Simulation summary

According to MACE-MPA-0 (machine-learned potential), Sr2RuCuO6 in I4/m has a formation energy per atom of -1.81 eV atom⁻¹.